Computed values

Ca3AgGa intermetallic (space group Cmcm) by r2SCAN => nearest neighbours (Ca–Ga) 3.11 Å, nearest neighbours (Ca–Ag) 3.14 Å